DFT results

orthorhombic ZrCa2O4(0 1 0) surface in Pbam, orthorhombic (14.7 Å slab) was studied in MACE-MPA-0 (machine-learned potential), where its surface energy σ equals 1.09 J m⁻².
Within MACE-MPA-0+D3(BJ) (machine-learned potential), rhombohedral NiSrH6(11-20) surface in R-3m, rhombohedral (7.0 Å slab) is found to have a surface energy σ of 0.89 J m⁻².
Within r²SCAN, rhombohedral Ni2Pt2Co(11-20) surface in R3m, rhombohedral (9.2 Å slab) is found to have a surface energy σ of 2.02 J m⁻².
Within vdW-DF-cx, orthorhombic RuTi2(0 1 0) surface in Cmcm, orthorhombic (6.6 Å slab) (remark: doubtful: it includes the strain energy of another functional's geometry) is found to have a surface energy σ of 2.76 J m⁻².
monoclinic V3CaO8(1 1 0) surface in C2/m, monoclinic (4.7 Å slab) was studied in r²SCAN, where its surface energy σ equals 0.47 J m⁻².
The (110) surface of Ta3Mn in P4/mmm (4.4 Å film) was studied in HSE (remark: doubtful: it includes the strain energy of another functional's geometry), where its surface energy σ equals 2.99 J m⁻².
monoclinic MnInI3(1 1 0) surface in C2/m, monoclinic (8.5 Å slab) was studied in BEEF-vdW (remark: not the ground state; doubtful: it includes the strain energy of another functional's geometry), where its surface energy σ equals 0.10 J m⁻².
rhombohedral CuAg3Co3(11-20) surface in R3m, rhombohedral (4.0 Å slab) was studied in EAM (force field), where its surface energy σ equals 1.47 J m⁻².
Within HISS, the (001) surface of Sr2FeO3 in Immm (12.4 Å film) (remark: doubtful: it includes the strain energy of another functional's geometry) is found to have a surface energy σ of 0.73 J m⁻².
cubic BiAuAs(0 0 1) surface in P213, cubic (9.8 Å slab) was studied in PBEsol+D3(BJ) (remark: doubtful: it includes the strain energy of another functional's geometry), where its surface energy σ equals 0.98 J m⁻².
Within GGA-PBEsol, monoclinic MoTi3N2(1 0 0) surface in C2/m, monoclinic (8.5 Å slab) is found to have a surface energy σ of 1.93 J m⁻².
Within DFT-LDA, the (100) surface of SrScPd2Al in I-4m2 (8.5 Å film) (remark: doubtful: it includes the strain energy of another functional's geometry) is found to have a surface energy σ of 1.19 J m⁻².
monoclinic NbAlO4(0 1 0) surface in C2/c, monoclinic (15.1 Å slab) was studied in r²SCAN, where its surface energy σ equals 1.68 J m⁻².
The (100) surface of Cd3SnSe4 in I-42m (12.5 Å film) was studied in r2SCAN+D3(BJ) (remark: doubtful: it includes the strain energy of another functional's geometry), where its surface energy σ equals 0.63 J m⁻².
Within rMS-RPBEl, the (010) surface of AuSn4Sb3 in Pmn21 (8.0 Å film) (remark: doubtful: it includes the strain energy of another functional's geometry) is found to have a surface energy σ of 0.28 J m⁻².
CaBe2Ge2-type Ni2CeAs2(1 0 0) surface (6.3 Å slab) was studied in optPBE-vdW (remark: doubtful: it includes the strain energy of another functional's geometry), where its surface energy σ equals 1.09 J m⁻².